{"formula": "NiNb4As", "sg": "No. 124", "case": "Ta(Nb) defect, substitution level 1/16", "xc": "DFT-LDA", "DOS near E_F (about ±0.4 eV) [states/eV per atom]": 0.881}